First-principles data

wurtzite GaN (P63mc), Pt on Ga's site, charge -1, 2 unpaired electrons, no free-carrier scattering, 1e20 defects/cm³, averaged over directions
functional: HSE06 (partly with r2SCAN force constants) + T-matrix and Boltzmann transport
remark: the same calculation in r2SCAN missed its lab check on dopants that give free carriers; the defect's scattering is probably a little low; leaves out scattering by the defect's spin or reorientation
lattice thermal conductivity at 300 K with defect scattering from force-constant changes only: 76.1 W/(m K)

GaInO4Zn (No. 160), Ag_Zn defect, ordered model, q = +1, n_def = 1×10²⁰ cm⁻³, without phonon-carrier scattering
functional: r2SCAN + T-matrix and Boltzmann transport
remark: this method missed its lab check on dopants that give free carriers; the defect's scattering is probably a little low; the real, disordered material conducts heat much less well
phonon thermal conductivity normal to the c-axis at 300 K: 20.1 W/(m K)
lattice contribution to the thermal conductivity in the c direction at 300 K: 14.7 W/(m K)